First-principles data

- monoclinic Al5AgCo [Cm]: PBEsol+DMFT maximum dynamically screened moment of a d shell in the paramagnetic state 0.342 Bohr magnetons, largest instantaneous d-electron local moment 1.381 Bohr magnetons, quasiparticle mass enhancement 1.421
- tetragonal Nb2Ti2CN3 [P4/mmm]: SOGGA calculated E_gap 0.00 eV
- BaCaMnCoO5 [I4/mmm]: PBEsol (remark: doubtful) atomic volume 11.7 Å³/atom
- tetragonal SnZr2(101) surface [I4/mcm], 10.9 Å film: HSE06 vacuum work function 3.58 eV